First-principles data

La2NiAl4Ge2 (space group I4/mmm), -1.2% biaxial strain in the (100) plane by DFT-r2SCAN → volume 19.8 Å³ per atom